Task: estimate the r2SCAN result for PtGaGe [#216].
Answer: ε2 at 0.5 eV excluding the intraband (Drude) term 28, ε2 at 0.75 eV excluding the intraband (Drude) term 19, ε2 at 1 eV excluding the intraband (Drude) term 18, ε2 at 1.25 eV excluding the intraband (Drude) term 18, ε2 at 1.5 eV excluding the intraband (Drude) term 17 and ε2 at 2 eV excluding the intraband (Drude) term 15

Task: estimate the r2SCAN result for ScPd5 [#65].
Answer: ε2 at 3 eV excluding the intraband (Drude) term 16 and ε2 at 5 eV excluding the intraband (Drude) term 7.0

Task: estimate the r2SCAN result for Sc4RhGa2Al [#166].
Answer: ε2 at 3 eV excluding the intraband (Drude) term 16 and ε2 at 5 eV excluding the intraband (Drude) term 8.9

Q: What does r2SCAN give for IrPt2Cu [#65]?
A: The ε2 at 0.5 eV excluding the intraband (Drude) term is 138, the ε2 at 0.75 eV excluding the intraband (Drude) term is 80, the ε2 at 1 eV excluding the intraband (Drude) term is 49, the ε2 at 1.25 eV excluding the intraband (Drude) term is 35, the ε2 at 1.5 eV excluding the intraband (Drude) term is 27 and the ε2 at 2 eV excluding the intraband (Drude) term is 21.

Task: estimate the r2SCAN result for HoZn2 [#74].
Answer: ε2 at 3 eV excluding the intraband (Drude) term 8.1 and ε2 at 5 eV excluding the intraband (Drude) term 8.7

Q: What does r2SCAN give for Zr2CuGa3 [#69]?
A: The ε2 at 0.5 eV excluding the intraband (Drude) term is 28, the ε2 at 0.75 eV excluding the intraband (Drude) term is 27, the ε2 at 1 eV excluding the intraband (Drude) term is 27, the ε2 at 1.25 eV excluding the intraband (Drude) term is 25, the ε2 at 1.5 eV excluding the intraband (Drude) term is 23 and the ε2 at 2 eV excluding the intraband (Drude) term is 18.

Task: estimate the r2SCAN result for SmCu2In [Fm-3m].
Answer: ε2 at 3 eV excluding the intraband (Drude) term 13 and ε2 at 5 eV excluding the intraband (Drude) term 9.4

Task: estimate the r2SCAN result for Sc2MnAl3 [#194].
Answer: ε2 at 0.5 eV excluding the intraband (Drude) term 53, ε2 at 0.75 eV excluding the intraband (Drude) term 47, ε2 at 1 eV excluding the intraband (Drude) term 34, ε2 at 1.25 eV excluding the intraband (Drude) term 28, ε2 at 1.5 eV excluding the intraband (Drude) term 26 and ε2 at 2 eV excluding the intraband (Drude) term 20